Calculated properties

When ordered Hf0.5Ti0.5Zr2Si2 in P4/m (-1% biaxial strain in the (001) plane) is calculated with r2SCAN+SOC, the cell volume per atom is 17.9 Å³/atom.